Simulation summary

crystal; space group; system; theory; remark; result
gallium nitride (GaN); -; complex of a Fe dopant on a Ga site and the Ga vacancy, in its lowest form at each charge; hybrid DFT (HSE06); "the spin is unsure; not checked against measurements"; "transition level above the valence band top at a hydrostatic volume change of -1.5% (0/-1) 1.442 eV; transition level above the valence band top at a hydrostatic volume change of +1.5% (0/-1) 1.440 eV; transition level above the valence band top at +2% biaxial strain in the (001) plane (0/-1) 1.382 eV; transition level above the valence band top at -1% strain under uniaxial stress along [100] in the most favourable orientation (0/-1) 1.385 eV; transition level above the valence band top at +1% strain under uniaxial stress along [100] in the most favourable orientation (0/-1) 1.416 eV"
β-gallium oxide; C2/m; complex of a Hf dopant on a Ga site and a Mg dopant on a Ga site, in its lowest form at each charge; hybrid DFT (HSE06); "the supercell may bias an open shell's anisotropy; not checked against measurements"; "transition level above the valence band top at a hydrostatic volume change of -1.5% (+1/0) 0.472 eV; transition level above the valence band top at a hydrostatic volume change of +1.5% (+1/0) 0.512 eV; transition level above the valence band top at -2% biaxial strain in the (001) plane (+1/0) 0.463 eV; transition level above the valence band top at +2% biaxial strain in the (001) plane (+1/0) 0.416 eV; transition level above the valence band top at -1% strain under uniaxial stress along [100] (+1/0) 0.493 eV; transition level above the valence band top at +1% strain under uniaxial stress along [100] (+1/0) 0.488 eV"
diamond-cubic Ge; Fd-3m; S on Ge's site next to interstitial O, in its lowest form at each charge; hybrid DFT (HSE06); -; "transition level above the valence band top at a hydrostatic volume change of -1.5% (+1/0) 0.426 eV; transition level above the valence band top at a hydrostatic volume change of +1.5% (+1/0) 0.461 eV; transition level above the valence band top at -2% biaxial strain in the (001) plane in the most favourable orientation (+1/0) 0.298 eV; transition level above the valence band top at +2% biaxial strain in the (001) plane in the most favourable orientation (+1/0) 0.295 eV; transition level above the valence band top at -1% strain under uniaxial stress along [110] in the most favourable orientation (+1/0) 0.357 eV; transition level above the valence band top at +1% strain under uniaxial stress along [110] in the most favourable orientation (+1/0) 0.402 eV"
HZO (HfZrO4); Pc; complex of an Al dopant on a Zr site and a W dopant on a Hf site, an ordered alloy, in its lowest form at each charge; hybrid DFT (HSE06); "the supercell may bias an open shell's anisotropy; its two charges lie on unlike sites or axes; not checked against measurements"; "transition level above the valence band top at a hydrostatic volume change of -1.5% (+1/0) 3.339 eV; transition level above the valence band top at -2% biaxial strain in the (001) plane (+1/0) 3.268 eV; transition level above the valence band top at -1% strain under uniaxial stress along [100] (+1/0) 3.266 eV; transition level above the valence band top at +1% strain under uniaxial stress along [100] (+1/0) 3.455 eV"
zinc-blende ZnS; -; Pb dopant on a Zn site, in its lowest form at each charge; hybrid DFT (HSE06); not checked against measurements; "transition level above the valence band top at a hydrostatic volume change of -1.5% (+2/+1) 0.644 eV; transition level above the valence band top at a hydrostatic volume change of +1.5% (+2/+1) 0.651 eV; transition level above the valence band top at -2% biaxial strain in the (001) plane (+2/+1) 0.585 eV; transition level above the valence band top at +2% biaxial strain in the (001) plane (+2/+1) 0.555 eV; transition level above the valence band top at -1% strain under uniaxial stress along [110] (+2/+1) 0.603 eV; transition level above the valence band top at +1% strain under uniaxial stress along [110] (+2/+1) 0.621 eV"
3C-silicon carbide; -; Pt dopant on a Si site, in its lowest form at each charge; hybrid DFT (HSE06); "the spin is unsure; not checked against measurements"; "transition level above the valence band top at a hydrostatic volume change of -1.5% (0/-1) 1.779 eV; transition level above the valence band top at a hydrostatic volume change of +1.5% (0/-1) 1.740 eV; transition level above the valence band top at -2% biaxial strain in the (001) plane in the most favourable orientation (0/-1) 1.782 eV; transition level above the valence band top at +2% biaxial strain in the (001) plane in the most favourable orientation (0/-1) 1.716 eV; transition level above the valence band top at -1% strain under uniaxial stress along [110] in the most favourable orientation (0/-1) 1.728 eV; transition level above the valence band top at +1% strain under uniaxial stress along [110] in the most favourable orientation (0/-1) 1.749 eV"
silicon (Si); -; complex of As on a lattice site and Pt on a lattice site, in its lowest form at each charge; hybrid DFT (HSE06); the spin is unsure; "transition level above the valence band top at a hydrostatic volume change of -1.5% (0/-1) 1.018 eV; transition level above the valence band top at a hydrostatic volume change of +1.5% (0/-1) 1.019 eV; transition level above the valence band top at +2% biaxial strain in the (001) plane in the most favourable orientation (0/-1) 0.762 eV; transition level above the valence band top at +1% strain under uniaxial stress along [110] in the most favourable orientation (0/-1) 0.976 eV"
α-quartz germanium dioxide; -; Mg dopant on a Ge site, in its lowest form at each charge; hybrid DFT (HSE06); "the supercell may bias an open shell's anisotropy; not checked against measurements"; "transition level above the valence band top at a hydrostatic volume change of -1.5% (-1/-2) 2.828 eV; transition level above the valence band top at a hydrostatic volume change of +1.5% (-1/-2) 2.830 eV; transition level above the valence band top at -2% biaxial strain in the (001) plane (-1/-2) 2.779 eV; transition level above the valence band top at +2% biaxial strain in the (001) plane (-1/-2) 2.837 eV; transition level above the valence band top at -1% strain under uniaxial stress along [100] in the most favourable orientation (-1/-2) 2.834 eV; transition level above the valence band top at +1% strain under uniaxial stress along [100] in the most favourable orientation (-1/-2) 2.835 eV"